Simulation summary

- Bi4Ir6O19 (I23): DFT (r2SCAN) G 53 GPa, E 138 GPa
- CaSiO3 (P21/c): DFT (r2SCAN) G 48 GPa, E 124 GPa
- MgP2 (Pna21): DFT (r2SCAN) G 25 GPa, E 65 GPa
- Gd2Fe17C3 (R-3m): DFT (r2SCAN) G 82 GPa, E 208 GPa